First-principles data

1. rutile (001) TiO2/GeO2 SL, 3 and 3 cation planes in turn, stress-free, space group Amm2, the ideal rutile cell's axes a ≤ b: PBEsol (remark: the same calculation in r2SCAN+rVV10 missed its lab check; the cell is polar, so this may be a frozen ferroelectric's response; undoped rutile TiO2 comes out much too soft) soft-mode frequency along a 112 cm-1, soft-mode frequency along b 112 cm-1, soft-mode frequency along c 371 cm-1, soft-mode share of the ionic permittivity along a 0.32, soft-mode share of the ionic permittivity along b 0.32, soft-mode share of the ionic permittivity along c 0.81
2. Hf0.5Zr0.5O2 in the tetragonal P42/nmc structure with Ca replacing 6.25% of the cations, charge-balanced by vacancies on 3.12% of the O sites, clamped to the polar phase's (111) plane at 0% biaxial strain, in its own lowest orientation, one quasi-random Hf15Zr15Ca2O62 cell: PBEsol (remark: not checked against measurements; the tetragonal cell is distorted, and is tetragonal only on average) mean optical permittivity 5.21
3. Al in Fm-3m, jump of one solute Mo atom into a neighboring Al vacancy, 2.83 Å jump with fractional vector 0, 0.5, 0.5: RPBE (remark: not checked against measurements) energy barrier 1.88 eV
4. Ti in P63/mmc, in tension along [10-10], other stresses relaxed: r2SCAN (remark: in r2SCAN the structure is unstable, or nearly so, even before it's strained; run without spin, though a magnetic state lies lower at the highest stress) transverse strain (perpendicular to the load and to [-12-10], at 1% tensile strain) -0.3 %, transverse strain (perpendicular to the load and to [-12-10], at 2.5% tensile strain) -0.7 %, transverse strain (perpendicular to the load and to [-12-10], at 5% tensile strain) -1.5 %, transverse strain (perpendicular to the load and to [-12-10], at 7.5% tensile strain) -2.5 %, transverse strain (perpendicular to the load and to [-12-10], at 10% tensile strain) -3.9 %, transverse strain (perpendicular to the load and to [-12-10], at 12.5% tensile strain) -5.5 %
5. Ru(EtCp)2 adsorbed on amorphous Si2N2O with 1.7 NH2, 3.4 OH and 3.4 NH per nm², coverage 0.85 per nm², intact: ωB97M-V//r2SCAN+rVV10 (remark: not checked against measurements; one small patch, and a learned potential made the glass; the surface is metastable, as it has a lower form) adsorption energy (negative if bound) -0.98 eV
6. amorphous In-Ga-Zn oxide (In:Ga:Zn = 2:2:1), O atom (of a hydroxyl; neighbours Zn at 1.99 Å (which has 4 O), Ga at 2.05 Å (5 O), In at 2.24 Å (4 O); H at 0.977 Å; 0.98 Å from the defect) at interstitial H (charge -1; as a hydroxyl; nearest metals Ga at 2.3 Å, In at 2.4 Å, In at 2.4 Å, Zn at 2.5 Å and Ga at 2.5 Å): LAK ΔSCF on r2SCAN geometries (remark: a learned potential made the glass; it may ionize in a larger cell; metals trap two of the electrons, and in HSE06 such forms are almost never as stable as charge +1; without the cell's charged background, about 0.2 eV higher per unit of positive charge) core-level O 1s binding-energy shift (relative to its element's mean in the defect-free film) 1.08 eV
7. gaseous IrCl2(OH)⁺, doublet, cation of: dichloro(hydroxo)iridium: B2GP-PLYP-D3(BJ)//ωB97X-D3(BJ) electronic energy of the quartet relative to the doublet 0.46 eV
8. reaction GeFI(g) + e⁻ → GeF⁺(g) + I(g) + 2e⁻: PBE0-D3(BJ)//ωB97X-D3(BJ) (remark: not checked against measurements) thermochemical threshold energy at 0 K 10.50 eV
9. wurtzite ZnO in P63mc, As on Zn's site, charge +3, no free-carrier scattering, 1e20 defects/cm³, averaged over directions: r2SCAN + T-matrix and Boltzmann transport (remark: this method missed its lab check on dopants that give free carriers; the defect's scattering is probably a little low) lattice thermal conductivity at 300 K (free paths limited by boundaries to 20 nm) 7.53 W/(m K), lattice thermal conductivity at 300 K (free paths limited by boundaries to 100 nm) 12.3 W/(m K), lattice thermal conductivity at 300 K (free paths limited by boundaries to 1000 nm) 18.7 W/(m K)
10. Zn-Sn co-doped wurtzite GaN with 8.33% Zn and 8.33% Sn on the cation sites, stress-free, one quasi-random Ga40Zn4Sn4N48 cell: LDA (remark: not checked against measurements) lattice constant a 3.185 Å, lattice constant c 5.184 Å
11. the reaction cyclo[C(CH)CHCHCHCH]* + O* → cyclo[C(C)CHCHCHCH]* + OH* on Ir(111): harmonic transition-state theory on rev-vdW-DF2 (remark: this method missed its lab check on barriers) log10 of the forward rate constant in s⁻¹ (200 °C, per site at unit coverages) 0.3, log10 of the forward rate constant in s⁻¹ (300 °C, per site at unit coverages) 2.6, log10 of the forward rate constant in s⁻¹ (400 °C, per site at unit coverages) 4.2, log10 of the backward rate constant in s⁻¹ (300 °C, per site at unit coverages) 4.8
12. 4H-SiC, interstitial Si (Si_i), net spin 1 μB at charge -1 and 0 μB at charge -2: HSE06 (remark: one charge is never the lowest (negative U); such values missed their lab check) relaxation energy (charge -1, from the geometry of charge -2) 0.48 eV, Huang Rhys factor (charge -1, from the geometry of charge -2) 10, effective phonon energy (charge -1, along the -1/-2 configuration coordinate) 42 meV, relaxation energy (charge -2, from the geometry of charge -1) 0.46 eV, Huang Rhys factor (charge -2, from the geometry of charge -1) 9.1, effective phonon energy (charge -2, along the -1/-2 configuration coordinate) 45 meV